{"compound": "CaAuSn", "space_group": "F-43m", "method": "DFT-r2SCAN", "width of the clear window above the lowest plasmon [eV]": 0.00, "width of the hyperbolic range of photon energy [eV]": 0.00, "chroma C*": 9, "lightness L*": 70, "redness a*": -2, "yellowness b*": -9}
{"compound": "perovskite YGaO3", "space_group": "Pnma", "method": "DFT-r2SCAN", "formation energy [eV per atom]": -3.00}
{"compound": "rhombohedral Ga3Si2As3", "space_group": "R3m, rhombohedral", "method": "DFT-r2SCAN", "volume [Å³ per atom]": 22.1}
{"compound": "rhombohedral BaPbHf2B4O12", "space_group": "R-3c, rhombohedral", "method": "DFT-HSE06", "calculated least direct gap [eV]": 5.72, "calculated band gap with spin-orbit coupling [eV]": 5.09}
{"compound": "trigonal CrLaTeO6", "space_group": "P-31c, trigonal", "method": "r2SCAN+U", "volume [Å³ per atom]": 13.4}
{"compound": "monoclinic Be4Si2PN7", "space_group": "C2, monoclinic", "method": "DFT-r2SCAN", "magnetic moment [μB per atom]": 0.00}
{"compound": "Si2Te3", "space_group": "C2", "system": "temperature: 600, bands: hse06, carriers: electrons, doping: 19", "method": "strained cells' levels (r2SCAN, without spin-orbit coupling)", "electrons' deformation potential [eV]": 1.1}
{"compound": "SrCo2Al9", "space_group": "P6/mmm", "method": "DFT-r2SCAN", "phonon-limited resistivity at 300 K along the best direction in r2SCAN [μΩ cm]": 8.05, "ratio of the highest to the lowest resistivity by direction in r2SCAN": 2.02, "phonon-limited resistivity at 77 K by Ziman's formula in r2SCAN [μΩ cm]": 1.31, "rise of the phonon-limited resistivity with temperature at 300 K in r2SCAN [% per K]": 0.398, "Drude lifetime of the electrons at 300 K in r2SCAN [fs]": 36.3, "plasma energy in r2SCAN [eV]": 3.33}
{"compound": "tetragonal scandium tin telluride (ScSnTe)", "space_group": "P4/nmm, tetragonal", "system": "(102) slab", "method": "DFT-r2SCAN", "work function [eV]": 4.20}
{"compound": "MgHf5N6", "space_group": "C2/m", "method": "DFT-r2SCAN", "phonon-limited resistivity at 300 K along the best direction [μΩ cm]": 17.89}
{"compound": "rhombohedral Sc-Ru-Sn compound Sc3Ru4Sn", "space_group": "R3, rhombohedral", "method": "Meep, on r2SCAN", "wire-grid extinction ratio at 365 nm [dB]": 38.8, "wire-grid transmittance at 365 nm [%]": 64}
{"compound": "tetragonal GeSi5", "space_group": "I-4m2, tetragonal", "system": "wavelength: 800", "method": "HSE06 with independent particles", "electronic permittivity by independent particles on HSE06's bands": 10.59}
{"compound": "HgS", "space_group": "C2/c", "system": "temperature: 600, bands: hse06, carriers: electrons, doping: 19", "method": "r2SCAN's bands fitted to HSE06's (with spin-orbit coupling)", "band gap of the bands used, in HSE06 with spin-orbit coupling [eV]": 2.57}
{"compound": "rhombohedral Tc3Mo3NaTe3Se5", "space_group": "R3, rhombohedral", "system": "carriers: holes, per-atom: 0.1", "method": "DFT-PBEsol", "superconducting temperature with 0.1 holes per atom [K]": 30.1, "superconducting temperature by anisotropic theory with 0.1 holes per atom [K]": 26.6, "electron-phonon coupling λ with 0.1 holes per atom": 3.19, "logarithmic mean energy of the phonons that couple with 0.1 holes per atom [meV]": 9.8}
{"compound": "rhombohedral InCdSbTe", "space_group": "R3m, rhombohedral", "method": "DFT-r2SCAN", "magnetic moment [μB per atom]": 0.00}
{"compound": "cubic Sn2Ca6NF(331) surface", "space_group": "Fm-3m, cubic", "method": "DFT-r2SCAN", "remark": "may be polar", "surface energy [J/m²]": 0.90}
{"compound": "monoclinic hafnium tin oxide (HfSnO4)", "space_group": "P2/c, monoclinic", "system": "(111) slab", "method": "DFT-r2SCAN", "surface energy [J/m²]": 1.47}
{"compound": "monoclinic CrCaP2O7", "space_group": "P2_1/c, monoclinic", "method": "r2SCAN+U", "density [g/cm³]": 3.30, "energy above competing phases [meV/atom]": 19}
{"compound": "trigonal Zn5Te4Se", "space_group": "P3m1, trigonal", "method": "r2SCAN+rVV10 with the gap of HSE06, with independent particles", "highest principal refractive index at 1550 nm": 2.73}
{"compound": "tetragonal calcium yttrium oxide (Ca4YO5)", "space_group": "I4/m, tetragonal", "method": "DFT-r2SCAN", "density [g/cm³]": 3.99, "energy above competing phases [meV/atom]": 58, "cohesive energy [eV/atom]": 5.83, "states at Fermi level [per eV per atom]": 0.19}
{"compound": "orthorhombic tantalum aluminum silicide (TaAlSi)", "space_group": "Cmcm, orthorhombic", "system": "(101) slab", "method": "DFT-r2SCAN", "surface energy [J/m²]": 1.79}
{"compound": "orthorhombic sodium barium bromide (NaBaBr3)", "space_group": "Pnma, orthorhombic", "method": "DFT-r2SCAN", "formation energy [eV per atom]": -2.23}
{"compound": "cubic cesium lead germanide (Cs4PbGe3)", "space_group": "P-43n, cubic", "system": "temperature: 300", "method": "Boltzmann equation in r2SCAN", "mean lattice thermal conductivity in r2SCAN at 300 K [W/(m K)]": 0.21, "lattice thermal conductivity in its worst direction at 300 K by the Boltzmann equation in r2SCAN [W/(m K)]": 0.21, "ratio of the best direction's lattice thermal conductivity to the worst's at 300 K by the Boltzmann equation in r2SCAN": 1.00, "mean width of the phonons, as a share of their frequency, at 300 K by the Boltzmann equation in r2SCAN [%]": 6.51, "share of the lattice thermal conductivity that is tunnelling between modes at 300 K by the Boltzmann equation in r2SCAN [%]": 49.47}
{"compound": "rhombohedral MoSi2N4", "space_group": "R3m, rhombohedral", "method": "DFT-r2SCAN", "bulk modulus [GPa]": 103}